Dy<sub>5</sub>Zr<sub>3</sub>Ir<sub>2</sub>Al<sub>2</sub> in No. 216
functional: r²SCAN
shear modulus μ: 34 GPa
Young's modulus (Y): 90 GPa

Hg<sub>3</sub>Se<sub>2</sub>S in No. 9
functional: r²SCAN+rVV10
shear modulus μ: 13 GPa
Young's modulus (Y): 35 GPa

TaMo<sub>7</sub>Ge<sub>4</sub>Si<sub>12</sub> in No. 139
functional: r²SCAN
shear modulus μ: 170 GPa
Young's modulus (Y): 400 GPa

LaRh<sub>2</sub>B<sub>2</sub> in No. 139
functional: GGA-PBEsol
shear modulus μ: 83 GPa
Young's modulus (Y): 206 GPa

MgGaAsS in No. 160
functional: r²SCAN+rVV10
shear modulus μ: 30 GPa
Young's modulus (Y): 79 GPa

Ti<sub>2</sub>OsIr<sub>2</sub>Ge<sub>2</sub> in No. 216
functional: r²SCAN
shear modulus μ: 103 GPa
Young's modulus (Y): 267 GPa

Ta4ReC4 in I4/m
functional: r²SCAN
shear modulus μ: 188 GPa
Young's modulus (Y): 467 GPa

FeCo<sub>2</sub>Pd<sub>3</sub> in No. 65
functional: r²SCAN
shear modulus μ: 75 GPa
Young's modulus (Y): 197 GPa

Hf<sub>2</sub>TiNb<sub>4</sub>C<sub>5</sub> in No. 12
functional: r²SCAN
shear modulus μ: 132 GPa
Young's modulus (Y): 330 GPa

Ti<sub>2</sub>Os<sub>4</sub>SnSi in No. 123
functional: r²SCAN
shear modulus μ: 144 GPa
Young's modulus (Y): 368 GPa

Y<sub>2</sub>CdGa<sub>3</sub>Ge in No. 164
functional: GGA-PBEsol
shear modulus μ: 40 GPa
Young's modulus (Y): 101 GPa

BaSc<sub>3</sub>Ru<sub>2</sub>Ge in No. 129
functional: r²SCAN
shear modulus μ: 33 GPa
Young's modulus (Y): 83 GPa